## gaseous FeCpCl(CO), name: carbonylchloro(cyclopentadienyl)iron
G0W0@ωB97X-D3(BJ)//ωB97X-D3(BJ) results
remark: not checked against measurements; a ground state's spin is unsure
ionisation energy of occupied level 1, counted from the highest, degenerate levels grouped: 8.2 eV
ionisation energy of occupied level 2, counted from the highest, degenerate levels grouped: 8.3 eV
ionisation energy of occupied level 3, counted from the highest, degenerate levels grouped: 8.7 eV
ionisation energy of occupied level 4, counted from the highest, degenerate levels grouped: 9.2 eV
ionisation energy of occupied level 5, counted from the highest, degenerate levels grouped: 9.9 eV
ionisation energy of occupied level 6, counted from the highest, degenerate levels grouped: 9.9 eV

## dissociation step *Ir(CH2CHCH)(CO)3 → *Ir(CO)3 + *CH2CHCH on the (211) facet of Ir
harmonic transition-state theory on optB88-vdW//rev-vdW-DF2 results
remark: the same calculation in rev-vdW-DF2 missed its lab check on barriers
log10(k_1/s⁻¹), forward step, T = 200 °C: 10.5
log10(k_1/s⁻¹), forward step, T = 300 °C: 10.9
log10(k_1/s⁻¹), forward step, T = 400 °C: 11.1
log10 of the reverse rate coefficient in s⁻¹ per surface site at 300 °C, for unit coverages of the reacting species: -2.4

## amorphous Ga-Zn oxide (Ga:Zn = 1:1), Zn atom (bonded to 4 O at 1.95 to 2.05 Å) (the lower in coupling of 2 such), defect-free, quenched sample 5
HSE06 on r²SCAN geometries results
remark: such values missed their lab check; a learned potential made the glass
⁶⁷Zn NQCC (C_Q): 14.2 MHz

## hexagonal GeO2, (Si_{Ge} + Y_{Ge}) complex, charge -1, C1 symmetry, local vibrational mode: the 7th highest of 7, in a phonon gap
DFT-r2SCAN results
remark: the structure may be metastable in r2SCAN
fractional contribution to the mode's kinetic energy from the larger contributor of 2 oxygen atoms 1.64 Å from the defect's silicon: 0.21
fractional contribution to the kinetic energy of the mode from one oxygen atom located 1.58 Å from the defect silicon: 0.18
fraction of the mode's kinetic energy localized on the defect's Si atom: 0.14
fraction of the mode's kinetic energy on an O atom 1.64 Å from the defect's Si (smaller fraction of 2 such atoms): 0.14
fraction of the mode's kinetic energy on a nearby Ge atom (larger contribution of 2 such atoms): 0.05
fractional contribution to the kinetic energy of the mode from one oxygen atom located 1.65 Å from the defect silicon: 0.05

## protolytic ligand substitution of Ti(CH3)Cl3(g) with CH3CH(CH3)OH(g) that produces Ti(CH3CH(CH3)O)Cl3(g) and releases CH4(g)
transition-state theory with Eckart tunneling on ωB97M-V//ωB97X-D3(BJ) results
remark: this method missed its lab check on rates
log₁₀ of the second-order rate constant (cm³ molecule⁻¹ s⁻¹) in the infinite-pressure limit at 100 °C: -20.5
log₁₀ of the second-order rate constant (cm³ molecule⁻¹ s⁻¹) in the infinite-pressure limit at 200 °C: -19.7
log₁₀ of the second-order rate constant (cm³ molecule⁻¹ s⁻¹) in the infinite-pressure limit at 300 °C: -19.0
log₁₀ of the second-order rate constant (cm³ molecule⁻¹ s⁻¹) in the infinite-pressure limit at 400 °C: -18.5

## amorphous SiO2 with 4.1 OH per nm², those unreacted O-H bonds that were held in place (2 per cell) around the step O-H* + Si(nPr)(OMe)3 → O-Si(OMe)3* + C3H8, 1.5 nm² cell
finite-field PBEsol results
remark: not checked against measurements; one small patch, and a learned potential made the glass; the product may have lower forms; each bond is taken as a local mode
total infrared stretching intensity after the reaction step, polarised perpendicular to the surface: 12 km/mol

## clean monoclinic HfO2(-111), ordered monolayer of the phosphonic acid C7H9O3P (R-PO(OH)2 → RPO3H* + H*, R = benzyl, H* on a surface anion)
rev-vdW-DF2 results
remark: this kind of calculation missed its lab check; at one density or more, a proton has passed between the heads, so the equation gives their average form; at one density or more, protons moved, so the layer isn't quite the equation's product
grafting density that minimizes the energy per molecule (candidates 2.29 and 4.58): 2.29 molecules/nm²

## θ-Al2O3 [C2/m], (H_{i} + H_{i}) complex, charge +1, spin 1/2, about C1 symmetry, nucleus: O with 4 Al at 1.82 to 2.00 Å, 2.25 Å from the atom with the most spin
r²SCAN on HSE06 geometries results
remark: this charge is never the stable one
¹⁷O quadrupolar coupling constant C_Q: -0.81 MHz
N↑ − N↓ in the atom's Voronoi cell: 0.029 electrons

## La substituted at the W position in non-crystalline W36Si14N50, site-averaged
RPBE on r²SCAN geometries results
remark: not checked against measurements; a learned potential made the glass; only 1 site gave a value; sites were chosen for an easy hop of the host's atom
defect-pair binding energy with a neighbouring V_W (positive: attractive, negative: repulsive): 1.27 eV
E_m (hop into adjacent W vacancy): 0.74 eV

## reaction Ru(PhEt)(chd)(g) → Ru(s) + PhEt(g) + chd(g), PhEt: ethylbenzene, chd: 1,3-cyclohexadiene
r²SCAN+rVV10//rev-vdW-DF2 results
remark: this method missed its lab check, putting depositions too far uphill
E_elec(products) − E_elec(reactants): -0.70 eV
reaction free energy at 200 °C with each gas at 1 bar: -1.64 eV
reaction free energy at 300 °C with each gas at 1 bar: -1.83 eV
reaction free energy at 400 °C with each gas at 1 bar: -2.02 eV

## zircon-type HfSiO4, (Si_{Hf} + Si_{Hf}) complex, charge -1, spin 1/2, about C1 symmetry, nucleus: O with 2 Si at 1.66 to 1.68 Å and 1 Hf at 2.51 Å, 2.9 Å from the atom with the most spin
DD-PBE0 on HSE06 geometries results
remark: this charge is never the stable one
isotropic hyperfine interaction with the oxygen-17 nucleus: -44.8 MHz
A_dip(¹⁷O) (A∥ = A_iso + 2A_dip): -5.18 MHz
¹⁷O quadrupolar coupling constant C_Q: -4.65 MHz
N↑ − N↓ in the atom's Voronoi cell: 0.050 electrons

## rutile MgF2, Ag_{i} center
r²SCAN with HSE06 band edges results
remark: a lower state may be missing; less sure for a partly filled d or f shell; an unsure finite-size correction; the host's gap may be too narrow; the guest may have taken a host atom's site
charge-state transition level (2+/+) referenced to the VBM: 2.31 eV
charge-state transition level (2+/+) under the CBM: 7.16 eV

## Pca2₁ Hf0.5Zr0.5O2 with 12.5% Ce on the cation sites, (001) film, 0% biaxial strain, Hf14Zr14Ce4O64 SQS cell, homogeneous polarization switching via the tetragonal phase
r²SCAN+rVV10 results
saddle-point volume per cation site: 34.50 Å3
calculated band-gap energy (at the transition state): 2.50 eV

## amorphous 10:1:1 indium-gallium-zinc oxide, In atom (neighbours O at 2.08, 2.12, 2.13 and 2.25 Å; H at 1.76 Å; nearest metal In at 3.14 Å; 1.76 Å from the defect) at an O vacancy holding one H (charge +1; as H on metal; the missing O was bonded to 2 In and 1 Ga; nearest metals In at 1.8 Å, In at 2.2 Å, Ga at 2.8 Å, In at 3.2 Å and In at 3.6 Å)
LAK on r²SCAN geometries results
remark: such values missed their lab check, which had only other elements; a learned potential made the glass
C_Q(¹¹⁵In): -276 MHz
EFG asymmetry parameter η: 0.63

## loss of one H atom from adsorbed (CH3)2NNH2 to the Ni(111) surface, leaving CH3N(CH2)NH2* and H*
rev-vdW-DF2 results
C–H distance in the transition state, breaking bond: 1.57 Å
magnitude of the imaginary frequency at the transition state in the rigid-slab approximation: 898 cm^-1
transition-state net Bader charge of the adsorbate: 0.08 e
zero-point vibrational energy correction to the forward reaction barrier: -0.19 eV

## amorphous 4:1:1 indium-gallium-zinc oxide, In atom (bonded to 6 O; 3.23 Å from the defect) at an O vacancy holding one H (charge +1; as H on metal; the missing O was bonded to 3 In and 1 Zn; nearest metals In at 2.2 Å, In at 2.3 Å, Zn at 2.5 Å, In at 2.6 Å and Ga at 3.3 Å)
DFT-r2SCAN results
remark: such values missed their lab check, which had only other elements; a learned potential made the glass
C_Q(¹¹⁵In): 246 MHz
EFG asymmetry parameter η: 0.84